Relaxed structures from a DFT study of the etch step *TaF2 + *F → TaF3(g) (the Ta is an adatom, and takes F from the terrace) on Ta(110) with 3.3 F per nm² on its terrace

They can include metastable forms and reference structures, such as a clean host or a free molecule. Learned potentials proposed many of the starting structures, and made any amorphous part.

A slab (F6Ta65), relaxed in r2SCAN+rVV10 with the first 32 atoms held:
71
Lattice="11.4097 0 0 -3.8032 10.7572 0 0 0 22.5" pbc="T T F"
Ta 0.951 1.345 6
Ta 3.803 1.345 6
Ta 6.656 1.345 6
Ta 9.508 1.345 6
Ta 0 4.034 6
Ta 2.852 4.034 6
Ta 5.705 4.034 6
Ta 8.557 4.034 6
Ta -0.951 6.723 6
Ta 1.902 6.723 6
Ta 4.754 6.723 6
Ta 7.606 6.723 6
Ta -1.902 9.412 6
Ta 0.951 9.412 6
Ta 3.803 9.412 6
Ta 6.656 9.412 6
Ta 0 0 8.329
Ta 2.852 0 8.329
Ta 5.705 0 8.329
Ta 8.557 0 8.329
Ta -0.951 2.689 8.329
Ta 1.902 2.689 8.329
Ta 4.754 2.689 8.329
Ta 7.606 2.689 8.329
Ta -1.902 5.379 8.329
Ta 0.951 5.379 8.329
Ta 3.803 5.379 8.329
Ta 6.656 5.379 8.329
Ta -2.852 8.068 8.329
Ta 0 8.068 8.329
Ta 2.852 8.068 8.329
Ta 5.705 8.068 8.329
Ta 3.818 1.332 10.646
Ta 6.657 1.341 10.629
Ta -0.011 4.026 10.628
Ta 2.813 4.009 10.609
Ta 5.686 4.033 10.631
Ta 8.548 4.025 10.628
Ta 4.749 6.733 10.586
Ta -1.867 9.4 10.635
Ta 0.972 9.42 10.633
Ta 3.817 9.423 10.628
Ta 6.698 9.429 10.607
Ta 0.96 1.333 10.663
Ta 9.508 1.346 10.676
Ta -0.944 6.715 10.696
Ta 1.89 6.734 10.736
Ta 7.621 6.715 10.706
Ta 7.588 2.685 12.823
Ta 3.743 5.333 12.778
Ta 5.767 8.128 12.779
Ta 5.678 0.04 12.884
Ta 8.533 0.004 12.948
Ta -0.938 2.732 12.924
Ta 1.928 2.665 12.949
Ta 4.789 2.69 12.857
Ta 9.455 5.291 12.931
Ta 0.083 8.129 12.936
Ta -3.759 10.707 12.947
Ta -0.926 10.705 12.9
Ta 0.839 5.26 12.988
Ta -2.748 8.105 12.963
Ta 6.572 5.28 13.091
Ta 2.944 8.215 13.096
F 1.462 0.995 14.305
F 10.078 1.02 14.292
F 0.465 6.728 14.461
F 9.033 6.673 14.463
Ta 4.754 6.732 14.808
F 6.383 5.611 15.189
F 3.122 7.847 15.193

A slab (F6Ta65), relaxed in r2SCAN+rVV10 with the first 32 atoms held:
71
Lattice="11.4097 0 0 -3.8032 10.7572 0 0 0 22.5" pbc="T T F"
Ta 0.951 1.345 6
Ta 3.803 1.345 6
Ta 6.656 1.345 6
Ta 9.508 1.345 6
Ta 0 4.034 6
Ta 2.852 4.034 6
Ta 5.705 4.034 6
Ta 8.557 4.034 6
Ta -0.951 6.723 6
Ta 1.902 6.723 6
Ta 4.754 6.723 6
Ta 7.606 6.723 6
Ta -1.902 9.412 6
Ta 0.951 9.412 6
Ta 3.803 9.412 6
Ta 6.656 9.412 6
Ta 0 0 8.329
Ta 2.852 0 8.329
Ta 5.705 0 8.329
Ta 8.557 0 8.329
Ta -0.951 2.689 8.329
Ta 1.902 2.689 8.329
Ta 4.754 2.689 8.329
Ta 7.606 2.689 8.329
Ta -1.902 5.379 8.329
Ta 0.951 5.379 8.329
Ta 3.803 5.379 8.329
Ta 6.656 5.379 8.329
Ta -2.852 8.068 8.329
Ta 0 8.068 8.329
Ta 2.852 8.068 8.329
Ta 5.705 8.068 8.329
Ta 9.501 1.345 10.645
Ta 0.943 1.362 10.63
Ta -0.029 4.043 10.634
Ta 2.805 4.026 10.617
Ta 5.687 4.035 10.623
Ta 8.542 4.01 10.625
Ta 4.753 6.715 10.58
Ta -1.884 9.426 10.626
Ta 0.958 9.427 10.616
Ta 3.817 9.412 10.637
Ta 6.696 9.43 10.612
Ta 3.794 1.346 10.677
Ta 6.652 1.342 10.655
Ta -0.954 6.735 10.712
Ta 1.873 6.74 10.71
Ta 7.628 6.708 10.724
Ta 3.731 5.351 12.785
Ta 5.757 8.081 12.785
Ta 11.391 0.035 12.871
Ta 7.647 2.638 12.92
Ta -0.927 2.696 12.903
Ta 1.85 2.747 12.918
Ta 4.727 2.733 12.931
Ta 9.427 5.269 12.931
Ta 0.079 8.217 12.942
Ta 1.925 10.713 12.883
Ta 4.772 10.717 12.859
Ta 2.758 0.028 12.959
Ta 0.824 5.336 12.982
Ta -2.741 8.17 12.973
Ta 6.569 5.257 13.069
Ta 2.945 8.157 13.116
F 6.041 1.635 14.281
F 3.291 1.723 14.286
F 9.035 6.694 14.431
F 0.446 6.798 14.454
Ta 4.774 6.692 14.828
F 6.39 5.546 15.185
F 3.149 7.823 15.214

A slab (F6Ta65), relaxed in r2SCAN+rVV10 with the first 32 atoms held:
71
Lattice="11.4097 0 0 -3.8032 10.7572 0 0 0 22.5" pbc="T T F"
Ta 0.951 1.345 6
Ta 3.803 1.345 6
Ta 6.656 1.345 6
Ta 9.508 1.345 6
Ta 0 4.034 6
Ta 2.852 4.034 6
Ta 5.705 4.034 6
Ta 8.557 4.034 6
Ta -0.951 6.723 6
Ta 1.902 6.723 6
Ta 4.754 6.723 6
Ta 7.606 6.723 6
Ta -1.902 9.412 6
Ta 0.951 9.412 6
Ta 3.803 9.412 6
Ta 6.656 9.412 6
Ta 0 0 8.329
Ta 2.852 0 8.329
Ta 5.705 0 8.329
Ta 8.557 0 8.329
Ta -0.951 2.689 8.329
Ta 1.902 2.689 8.329
Ta 4.754 2.689 8.329
Ta 7.606 2.689 8.329
Ta -1.902 5.379 8.329
Ta 0.951 5.379 8.329
Ta 3.803 5.379 8.329
Ta 6.656 5.379 8.329
Ta -2.852 8.068 8.329
Ta 0 8.068 8.329
Ta 2.852 8.068 8.329
Ta 5.705 8.068 8.329
Ta 0.941 1.358 10.631
Ta 6.654 1.361 10.617
Ta -0.025 4.036 10.631
Ta 2.802 4.019 10.613
Ta 5.684 4.035 10.632
Ta 8.535 4.015 10.627
Ta 4.755 6.721 10.587
Ta -1.882 9.419 10.627
Ta 0.96 9.427 10.617
Ta 3.814 9.417 10.629
Ta 6.698 9.428 10.612
Ta 3.798 1.349 10.673
Ta 9.498 1.342 10.668
Ta -0.952 6.721 10.695
Ta 1.881 6.737 10.727
Ta 7.623 6.71 10.73
Ta 5.72 0.021 12.789
Ta 3.74 5.338 12.78
Ta 5.756 8.121 12.793
Ta -0.915 2.715 12.947
Ta 1.848 2.709 12.913
Ta 7.581 2.667 12.895
Ta 9.439 5.285 12.912
Ta 0.047 8.186 12.916
Ta -3.772 10.747 12.856
Ta 4.686 10.734 12.948
Ta 2.776 0.015 12.959
Ta 4.777 2.711 12.957
Ta 0.839 5.303 12.984
Ta -2.735 8.153 12.976
Ta 6.565 5.243 13.094
Ta 2.943 8.181 13.101
F 9.093 1.623 14.278
F 3.335 1.705 14.294
F 9.035 6.682 14.437
F 0.485 6.794 14.435
Ta 4.749 6.715 14.817
F 6.394 5.617 15.193
F 3.113 7.833 15.196

A slab (F3Ta64), relaxed in r2SCAN+rVV10 with the first 32 atoms held:
67
Lattice="11.4097 0 0 -3.8032 10.7572 0 0 0 22.5" pbc="T T F"
Ta 0.951 1.345 6
Ta 3.803 1.345 6
Ta 6.656 1.345 6
Ta 9.508 1.345 6
Ta 0 4.034 6
Ta 2.852 4.034 6
Ta 5.705 4.034 6
Ta 8.557 4.034 6
Ta -0.951 6.723 6
Ta 1.902 6.723 6
Ta 4.754 6.723 6
Ta 7.606 6.723 6
Ta -1.902 9.412 6
Ta 0.951 9.412 6
Ta 3.803 9.412 6
Ta 6.656 9.412 6
Ta 0 0 8.329
Ta 2.852 0 8.329
Ta 5.705 0 8.329
Ta 8.557 0 8.329
Ta -0.951 2.689 8.329
Ta 1.902 2.689 8.329
Ta 4.754 2.689 8.329
Ta 7.606 2.689 8.329
Ta -1.902 5.379 8.329
Ta 0.951 5.379 8.329
Ta 3.803 5.379 8.329
Ta 6.656 5.379 8.329
Ta -2.852 8.068 8.329
Ta 0 8.068 8.329
Ta 2.852 8.068 8.329
Ta 5.705 8.068 8.329
Ta 0.939 1.365 10.648
Ta 6.653 1.351 10.639
Ta -0.014 4.045 10.638
Ta 2.83 4.039 10.647
Ta 5.695 4.035 10.645
Ta 8.546 4.036 10.639
Ta -0.957 6.733 10.639
Ta 4.755 6.722 10.64
Ta -1.906 9.422 10.644
Ta 0.943 9.413 10.638
Ta 3.81 9.407 10.635
Ta 6.657 9.412 10.64
Ta 9.505 1.345 10.68
Ta 3.793 1.352 10.676
Ta 1.9 6.726 10.68
Ta 7.603 6.725 10.663
Ta 3.826 5.353 12.828
Ta 9.457 5.412 12.843
Ta -3.772 10.742 12.828
Ta 1.946 10.726 12.794
Ta 1.815 2.75 12.906
Ta 7.53 2.72 12.895
Ta -0.952 2.753 12.944
Ta 6.629 5.349 12.895
Ta 0.889 5.359 12.944
Ta -2.832 8.103 12.895
Ta -0.053 8.131 12.892
Ta 2.883 8.091 12.945
Ta 5.705 8.07 12.885
Ta 4.743 10.718 12.945
Ta 2.818 0.003 12.953
Ta 4.74 2.721 12.953
F 3.301 1.7 14.284
F 9.012 1.68 14.264
F 1.413 7.085 14.264

A slab (F6Ta65), relaxed in r2SCAN+rVV10 with the first 32 atoms held:
71
Lattice="11.4097 0 0 -3.8032 10.7572 0 0 0 22.5" pbc="T T F"
Ta 0.951 1.345 6
Ta 3.803 1.345 6
Ta 6.656 1.345 6
Ta 9.508 1.345 6
Ta 0 4.034 6
Ta 2.852 4.034 6
Ta 5.705 4.034 6
Ta 8.557 4.034 6
Ta -0.951 6.723 6
Ta 1.902 6.723 6
Ta 4.754 6.723 6
Ta 7.606 6.723 6
Ta -1.902 9.412 6
Ta 0.951 9.412 6
Ta 3.803 9.412 6
Ta 6.656 9.412 6
Ta 0 0 8.329
Ta 2.852 0 8.329
Ta 5.705 0 8.329
Ta 8.557 0 8.329
Ta -0.951 2.689 8.329
Ta 1.902 2.689 8.329
Ta 4.754 2.689 8.329
Ta 7.606 2.689 8.329
Ta -1.902 5.379 8.329
Ta 0.951 5.379 8.329
Ta 3.803 5.379 8.329
Ta 6.656 5.379 8.329
Ta -2.852 8.068 8.329
Ta 0 8.068 8.329
Ta 2.852 8.068 8.329
Ta 5.705 8.068 8.329
Ta 0.953 1.336 10.636
Ta 3.795 1.343 10.636
Ta 6.633 1.365 10.643
Ta 9.5 1.353 10.65
Ta -0.003 3.998 10.6
Ta 1.907 6.724 10.594
Ta 7.609 6.725 10.62
Ta 3.797 9.449 10.623
Ta 2.871 4.03 10.678
Ta 5.705 4.038 10.659
Ta 8.55 4.046 10.677
Ta -0.948 6.719 10.65
Ta 4.757 6.722 10.651
Ta -1.899 9.411 10.683
Ta 0.932 9.417 10.679
Ta 6.655 9.411 10.684
Ta 0.944 5.296 12.775
Ta 6.674 5.455 12.822
Ta 2.869 8.127 12.775
Ta 2.819 0.038 12.938
Ta 5.67 0.068 12.888
Ta 8.477 0.076 12.892
Ta 11.346 0.073 12.948
Ta 1.899 2.614 12.871
Ta -0.921 2.681 12.903
Ta 4.761 2.666 12.871
Ta 8.569 7.991 12.88
Ta 7.591 2.683 12.957
Ta -1.876 5.399 12.963
Ta 5.687 8.069 12.955
Ta 3.859 5.438 13.146
Ta 0.028 7.992 13.122
F 9.044 3.685 14.297
F -2.482 9.689 14.261
F 6.104 9.777 14.273
Ta 1.853 6.618 14.951
F 3.576 5.569 15.204
F 0.253 7.89 15.176
F 1.464 6.116 16.742

A slab (F6Ta65), relaxed in r2SCAN+rVV10 with the first 32 atoms held:
71
Lattice="11.4097 0 0 -3.8032 10.7572 0 0 0 22.5" pbc="T T F"
Ta 0.951 1.345 6
Ta 3.803 1.345 6
Ta 6.656 1.345 6
Ta 9.508 1.345 6
Ta 0 4.034 6
Ta 2.852 4.034 6
Ta 5.705 4.034 6
Ta 8.557 4.034 6
Ta -0.951 6.723 6
Ta 1.902 6.723 6
Ta 4.754 6.723 6
Ta 7.606 6.723 6
Ta -1.902 9.412 6
Ta 0.951 9.412 6
Ta 3.803 9.412 6
Ta 6.656 9.412 6
Ta 0 0 8.329
Ta 2.852 0 8.329
Ta 5.705 0 8.329
Ta 8.557 0 8.329
Ta -0.951 2.689 8.329
Ta 1.902 2.689 8.329
Ta 4.754 2.689 8.329
Ta 7.606 2.689 8.329
Ta -1.902 5.379 8.329
Ta 0.951 5.379 8.329
Ta 3.803 5.379 8.329
Ta 6.656 5.379 8.329
Ta -2.852 8.068 8.329
Ta 0 8.068 8.329
Ta 2.852 8.068 8.329
Ta 5.705 8.068 8.329
Ta 0.925 1.319 10.612
Ta 6.648 1.354 10.648
Ta 9.494 1.352 10.632
Ta 2.847 4.043 10.607
Ta 8.564 4.027 10.638
Ta 4.783 6.723 10.627
Ta 7.643 6.7 10.648
Ta -1.879 9.391 10.643
Ta 3.796 1.357 10.652
Ta 0.002 4.038 10.673
Ta 5.702 4.02 10.66
Ta -0.924 6.722 10.664
Ta 1.917 6.711 10.653
Ta 0.965 9.414 10.665
Ta 3.807 9.413 10.674
Ta 6.661 9.399 10.678
Ta 2.808 0.022 12.808
Ta 1.813 2.667 12.808
Ta 3.887 5.41 12.804
Ta 5.647 0.049 12.912
Ta 8.52 0.052 12.898
Ta 7.605 2.682 12.882
Ta 10.387 2.654 12.887
Ta 6.744 5.325 12.865
Ta -1.878 5.38 12.879
Ta -2.759 8.017 12.903
Ta 2.948 8.029 12.93
Ta 5.79 7.965 12.948
Ta 0.032 8.107 12.933
Ta 7.583 10.742 12.954
Ta 0.982 5.414 13.124
Ta 4.717 2.677 13.176
F 7.211 9.037 14.286
F 1.611 9.101 14.287
F 4.438 9.103 14.264
Ta 2.741 3.952 14.984
F 4.459 2.887 15.23
F 1.232 5.296 15.197
F 2.299 3.382 16.738

A slab (F6Ta65), relaxed in r2SCAN+rVV10 with the first 32 atoms held:
71
Lattice="11.4097 0 0 -3.8032 10.7572 0 0 0 22.5" pbc="T T F"
Ta 0.951 1.345 6
Ta 3.803 1.345 6
Ta 6.656 1.345 6
Ta 9.508 1.345 6
Ta 0 4.034 6
Ta 2.852 4.034 6
Ta 5.705 4.034 6
Ta 8.557 4.034 6
Ta -0.951 6.723 6
Ta 1.902 6.723 6
Ta 4.754 6.723 6
Ta 7.606 6.723 6
Ta -1.902 9.412 6
Ta 0.951 9.412 6
Ta 3.803 9.412 6
Ta 6.656 9.412 6
Ta 0 0 8.329
Ta 2.852 0 8.329
Ta 5.705 0 8.329
Ta 8.557 0 8.329
Ta -0.951 2.689 8.329
Ta 1.902 2.689 8.329
Ta 4.754 2.689 8.329
Ta 7.606 2.689 8.329
Ta -1.902 5.379 8.329
Ta 0.951 5.379 8.329
Ta 3.803 5.379 8.329
Ta 6.656 5.379 8.329
Ta -2.852 8.068 8.329
Ta 0 8.068 8.329
Ta 2.852 8.068 8.329
Ta 5.705 8.068 8.329
Ta -0.002 4.038 10.617
Ta 2.845 4.035 10.64
Ta 5.682 4.015 10.608
Ta -0.941 6.713 10.629
Ta 7.629 6.757 10.602
Ta -1.875 9.403 10.631
Ta 0.984 9.388 10.639
Ta 3.828 9.41 10.643
Ta 6.673 9.42 10.633
Ta 0.953 1.343 10.688
Ta 3.806 1.328 10.67
Ta 6.67 1.337 10.684
Ta 9.505 1.342 10.681
Ta 8.55 4.031 10.656
Ta 1.907 6.707 10.661
Ta 4.744 6.712 10.678
Ta 6.666 5.461 12.746
Ta 4.71 2.633 12.925
Ta 1.847 2.757 12.929
Ta 10.421 2.755 12.874
Ta 0.853 5.352 12.888
Ta 9.487 5.378 12.882
Ta 0.053 8.018 12.876
Ta -2.787 8.069 12.898
Ta 2.895 8.065 12.882
Ta 5.744 8.122 12.865
Ta -0.885 10.628 12.938
Ta 2.029 10.637 12.871
Ta -3.705 10.683 12.948
Ta 4.828 10.694 12.95
Ta 7.542 2.755 13.132
Ta 3.719 5.315 13.134
F 4.377 0.886 14.228
F 1.588 1.052 14.271
F 10.131 1.065 14.267
Ta 5.796 4.276 14.965
F 7.306 2.892 15.189
F 4.061 5.298 15.204
F 6.22 4.796 16.741
